## Sn2GeSi (space group P-4m2)
MACE-MPA-0 (machine-learned potential) results
second-order elastic constant C44: 29.57 GPa
VRH Poisson's ratio: 0.332
Vickers hardness (empirical model): 3.561 GPa
longitudinal wave velocity of the polycrystalline aggregate: 4.309 km s⁻¹
isotropic aggregate V_S: 2.163 km s⁻¹
θ_D from the mean sound velocity: 238.3 K

## hexagonal BaCuSb (space group P-6m2, hexagonal)
DFT (r2SCAN) results
second-order elastic constant C44: 26.63 GPa
VRH Poisson's ratio: 0.235
longitudinal wave velocity of the polycrystalline aggregate: 3.855 km s⁻¹
isotropic aggregate V_S: 2.269 km s⁻¹
θ_D from the mean sound velocity: 243.1 K

## tetragonal Pb₅Si₂Sn (space group I-4, tetragonal)
PET-OMAD-S (machine-learned potential) results
second-order elastic constant C44: 21.84 GPa
VRH Poisson's ratio: 0.311
longitudinal wave velocity of the polycrystalline aggregate: 2.821 km s⁻¹
isotropic aggregate V_S: 1.477 km s⁻¹
θ_D from the mean sound velocity: 151.3 K

## hexagonal AlPtY (space group P-62m, hexagonal)
DFT (PBEsol) results
second-order elastic constant C44: 59.84 GPa
VRH Poisson's ratio: 0.350
longitudinal wave velocity of the polycrystalline aggregate: 4.393 km s⁻¹
isotropic aggregate V_S: 2.109 km s⁻¹
θ_D from the mean sound velocity: 263.5 K

## tetragonal CuGeTa (space group I4/mmm, tetragonal)
PET-OMat-S (machine-learned potential) results
second-order elastic constant C44: 63.60 GPa
VRH Poisson's ratio: 0.301
longitudinal wave velocity of the polycrystalline aggregate: 4.831 km s⁻¹
isotropic aggregate V_S: 2.576 km s⁻¹
θ_D from the mean sound velocity: 348.2 K

## Ga5Al3P8 (space group P3m1)
GFN1-xTB (tight binding) results
second-order elastic constant C44: 30.07 GPa
VRH Poisson's ratio: 0.270
Vickers hardness (empirical model): 5.642 GPa
longitudinal wave velocity of the polycrystalline aggregate: 6.107 km s⁻¹
isotropic aggregate V_S: 3.426 km s⁻¹
θ_D from the mean sound velocity: 404.6 K

## tetragonal HNa₂SbSr (space group P4/mmm, tetragonal)
PET-MAD-S 1.6 (machine-learned potential) results
second-order elastic constant C44: 22.26 GPa
VRH Poisson's ratio: 0.156
longitudinal wave velocity of the polycrystalline aggregate: 4.259 km s⁻¹
isotropic aggregate V_S: 2.718 km s⁻¹
θ_D from the mean sound velocity: 310.1 K

## tetragonal As₅BGa₄ (space group I-4, tetragonal)
GFN1-xTB (tight binding) results
second-order elastic constant C44: 47.38 GPa
VRH Poisson's ratio: 0.266
Vickers hardness (empirical model): 5.729 GPa
longitudinal wave velocity of the polycrystalline aggregate: 4.795 km s⁻¹
isotropic aggregate V_S: 2.709 km s⁻¹
θ_D from the mean sound velocity: 323.4 K